Calculated properties

Crystal  Symmetry  Case  Functional  Result
cobalt iridium germanide (CoIrGe<sub>2</sub>)  #4  +0.8% axial strain in the [001] direction  MACE-MPA-0 (machine-learned potential)  average volume per atom 13.9 Å³/atom
NiPt<sub>5</sub>Zn<sub>4</sub> intermetallic  #123  -  rVV10  local orbital moment on the most magnetic species 0.049 μB; ν (Hill average) 0.349; longitudinal acoustic velocity (polycrystalline average) 4.132 km s⁻¹; transverse sound velocity v<sub>t</sub> of the polycrystalline aggregate 1.990 km s⁻¹; elastic Debye temperature θ<sub>D</sub> 271.8 K